Compound	Symmetry	Case	Functional	Result	measured
potassium zirconium sulfide (KZr5S8)	C2/m	-	r²SCAN	B0 59 GPa	-
calcium protactinium fluoride (CaPaF6)	P321	temperature: 300	self-consistent phonons (a learned potential corrected by r2SCAN, on DFT's structure as the potential relaxed it when warm)	SCPH anharmonicity σ at T = 300 K excluding zero-point fluctuations (interatomic potential corrected to the r2SCAN level) 0.29	-
Al8SbAs7	F-43m	-	r²SCAN	magnetization M 0.00 μB/atom	-
Ag1 O6 Sb1 Te1	P-31c	-	AMSET without the carriers' screening of phonons (r2SCAN's bands fitted to HSE06's, with spin-orbit coupling)	AMSET-calculated electron mobility μe at 600 K 18 cm2/V·s; peak n-type thermoelectric power factor S²σ at 600 K from AMSET 2.2 μW/(cm K²); Seebeck coefficient calculated with AMSET at 600 K and an electron concentration of 10¹⁹ cm⁻³ -248 uV/K; peak dimensionless figure of merit for electron carriers at 600 K with an assumed phonon thermal conductivity κph 0.11; electron mobility μe at 600 K along the second-highest-mobility axis (AMSET) 21 cm2/V·s; Fröhlich scattering rate for electrons in the pristine material at 600 K 258.2 per ps	-
PtGe2	Fm-3m	(110) surface	r²SCAN	surface energy γ 0.78 J/m2	-
potassium scandium selenide (KSc3Se4)	P6_3/mmc	-	r²SCAN	magnetization M 0.00 μB/atom	-
manganese scandium selenide (MnSc4Se7)	Cm	-	r²SCAN	inverse absorption coefficient α⁻¹ at 30.4 nm from time-dependent density functional theory 17.0 nm; inverse absorption coefficient α⁻¹ at 58.4 nm from time-dependent density functional theory 22.8 nm; R(30.4 nm) from TDDFT 0.73 %; R(58.4 nm) from TDDFT 7 %	-
strontium antimonide (SrSb)	P-62m	-	r²SCAN	heat of formation -1.17 eV/atom	-
O2 S1 Sc2	P6_3/mmc	-	HSE06	largest principal value of the lattice thermal conductivity tensor at 300 K (HSE06, phonon BTE) 16.40 W m-1 K-1	-
Ge1 In1 Se1	R-3m	-	r2SCAN+rVV10	lattice thermal conductivity along the most conductive direction at 300 K (dispersion-corrected r2SCAN) 16.2 W m-1 K-1	-
ScTe	P63/mmc	-	PBEsol	heat of formation -1.22 eV/atom	-
calcium vanadium oxide (CaV2O6)	C2/m	-	r2SCAN+U	rigidity modulus 30 GPa; E 69 GPa	-
BaHo2NiO5	Immm	-	r2SCAN+U	B0 150 GPa	-
rock-salt ScS	Fm-3m	-	r2SCAN+rVV10	ρ 3.65 g/cm³; cohesive energy (E_coh) 5.80 eV/atom; N(EF) 0.503 per eV per atom	density = 3.59 g/cm³ (pycnometry)
OsGa3 intermetallic	P4_2/mnm	-	HSE06	computed energy gap 1.15 eV	-
ZrNbRh6	P63/mmc	(0001) surface	r²SCAN	surface energy γ 2.31 J/m2	-